Simulation summary

PBEsol gives Au5Ag (#123) a N(E) within ~0.2 eV of EF of 0.305 states/eV per atom, a directionally averaged bare plasma frequency of 8.600 eV, an in-plane Drude plasma frequency of 8.853 eV, a c-axis Drude plasma frequency of 8.070 eV, a product of resistivity and electron mean free path, averaged over directions of 8.762 10⁻¹⁶ Ω m² and a ρ0λ within the basal plane of 8.216 10⁻¹⁶ Ω m². PBEsol gives MoV2C2 (#166) (using the TiV2C2 cell parameters) a N(E) within ~0.2 eV of EF of 0.737 states/eV per atom, a directionally averaged bare plasma frequency of 5.528 eV, an in-plane Drude plasma frequency of 5.292 eV, a c-axis Drude plasma frequency of 5.971 eV, a product of resistivity and electron mean free path, averaged over directions of 6.500 10⁻¹⁶ Ω m² and a ρ0λ within the basal plane of 7.056 10⁻¹⁶ Ω m².